LaPd5 in P6/mmm / DFT-r2SCAN / bulk modulus B 140 GPa
CuIn31P31At in R3m / r2SCAN+rVV10 / bulk modulus B 69 GPa
RuO3 in R-3c / DFT-r2SCAN / shear modulus G 93 GPa / modulus of elasticity 206 GPa
ScMo3N6 in P63/mcm / DFT-r2SCAN / bulk modulus B 293 GPa
orthorhombic BaSi2 / DFT-r2SCAN / magnetization M 0.00 Bohr magnetons per atom
Hf2TiOs2Au2 in I4/mmm / DFT-r2SCAN / shear modulus G 72 GPa / modulus of elasticity 191 GPa
ScSbTe3 in Pnma / HSE06+D3 / volume per atom 30.0 Å³/atom
TiV2AlB4 in P63/mmc / DFT-PBEsol / ΔHf -0.81 eV per atom
TiFe5Si2 in P4/mmm, (113) surface / DFT-r2SCAN / surface energy γ 2.33 J m-2
ScTe3 in P21/m / r2SCAN+D4 / density 5.88 g/cc / energy relative to the most stable decomposition products 105 meV/atom / N(EF) 0.29 per eV per atom
BiSc3(BO3)4 in R32 / DFT-r2SCAN / EST (electron) 1.18 eV / separation between the self-trapped electron level and the bottom of the conduction band 2.73 eV / electron self-trapping energy at a metal or metalloid site 1.18 eV
LiSiSe2 in P-1 / DFT-r2SCAN / ΔHf -0.83 eV per atom
Zr3TeO8 in P1 / DFT-r2SCAN / density 5.95 g/cc / energy relative to the most stable decomposition products 51 meV/atom / cohesive energy of the solid 6.53 eV per atom
Sr4SnSe2S3 in R-3m, (0001) face / DFT-r2SCAN / surface energy γ 0.22 J m-2
Cs2NH2 in C2, (100) surface / r2SCAN+rVV10 (remark: perhaps lowered by a distortion) / surface energy γ 0.09 J m-2
Al3SbTe2Se in Cmc21 / DFT-HSE06 / calculated band gap 2.24 eV